Simulation summary

OFR2 run on intermetallic ZnBi₂ (#164), +5.4% shear deformation between [1-100] and [0001] finished: computed energy band gap = 0.00 eV
DFT (r2SCAN) run on SnGe₃Si₆ (#44), +1.5% shear deformation between [001] and [010] finished: elastic strain energy = 1.061 meV atom⁻¹, shearing stress = 1.026 GPa
rMGGAC run on iron vanadium indium nitride FeV₂InN (#123) finished: N(E) within ~0.2 eV of EF = 0.730 states/eV per atom, spin polarization P close to the Fermi level = -36.52 %, maximum local spin moment = 2.564 Bohr magnetons
rVV10 run on C4H8N2S2 (C2/c), at 2 GPa finished: computed smallest direct gap = 3.573 eV
r²SCAN+SOC run on Cu8SnGe (P422), +0.5% uniaxial strain along [110] finished: N(E) within ~0.2 eV of EF = 0.235 states/eV per atom, elastic strain energy = 0.115 meV atom⁻¹, stress along the uniaxial loading direction (positive for tension) = 0.568 GPa
PET-MAD-S 1.6 (machine-learned potential) run on Ga₅As₂Sb₃ (#119) finished: atomic volume = 26.4 Å3/atom
rMS-RPBEl run on barium nickel copper arsenide Ba₂NiCuAs₂ (#187) finished: N(E) within ~0.2 eV of EF = 0.488 states/eV per atom
TASK run on Li2AgAsI6 (R-3), at 2 GPa finished: computed energy band gap = 2.33 eV
PET-OMat-S (machine-learned potential) run on Cd₄Mg₄Te₃SSe₄ (#1) finished: atomic volume = 24.6 Å3/atom
DFT (r2SCAN) run on MgHg3S2Se2 (R3m), -2% biaxial strain in the (0001) plane finished: atomic volume = 26.4 Å3/atom
DFT-LDA run on intermetallic YbNiIn₂ (#63) finished: N(E) within ~0.2 eV of EF = 0.448 states/eV per atom
DFT (PBEsol) run on SrIn (R-3m), started as CuPt type finished: computed energy band gap = 0.00 eV
DFT (r2SCAN) run on Sn5STe4 (R-3m) finished: atomic volume = 30.6 Å3/atom
PET-OMat-S (machine-learned potential) run on Ni₇CoSi₂Ge₂ (#6) finished: G_VRH = 61.51 GPa, Hill-averaged Young's modulus = 165.9 GPa, ν_VRH = 0.349, polycrystalline longitudinal elastic wave velocity vl = 5.705 km/s, transverse sound velocity vt of the polycrystalline aggregate = 2.748 km/s, ΘD (elastic) = 408.6 K
DFT (PBEsol) run on Al₇P₄As₃ (#160) finished: computed energy band gap = 1.09 eV
DFT (PBEsol) run on Cd₃Sn₂SeTe₄ (#8) finished: computed smallest direct gap = 1.003 eV
DFT-LDA run on SnWSeS₃, atomically thin sheet (remark: doubtful: it includes the strain energy of another functional's geometry) finished: enthalpy of formation = -0.33 eV atom⁻¹
DFT-LDA run on intermetallic Pt₂CuAl (#123) finished: atomic volume = 13.4 Å3/atom
r²SCAN+D3(BJ) run on CF₄ phase II finished: effective mass of electrons = 0.66 m0
HSE06+D3 run on C₆H₈B₂Te₄ (#2) finished: atomic volume = 17.7 Å3/atom
BEEF-vdW run on Pd4PtNi5 (C2/m), on the lattice of Fe4PtNi5 finished: N(E) within ~0.2 eV of EF = 1.381 states/eV per atom, spin polarization P close to the Fermi level = -64.09 %, maximum local spin moment = 0.708 Bohr magnetons
DFT (r2SCAN) run on intermetallic Ti₃VNi₄ (#123) finished: N(E) within ~0.2 eV of EF = 1.267 states/eV per atom
TM run on copper gallium telluride CuGa₂Te₄ (#39) finished: N(E) within ~0.4 eV of EF = 0.461 states/eV per atom
DFT (PBEsol) run on coesite (SiO₂), under uniaxial strain of -2.4% in the [001] direction finished: hole effective mass (harmonic mean over directions) = 3.365 m0, elastic strain energy = 2.679 meV atom⁻¹, stress along the uniaxial loading direction (positive for tension) = -2.779 GPa